Calculated properties

We ran optB86b-vdW on NbSe3 (space group P2_1/m) and found that its net magnetic moment μ is 0.00 μB per atom. When AuS2Tl (space group I-42d) is calculated with r2SCAN+rVV10, the net magnetic moment μ is 0.00 μB per atom.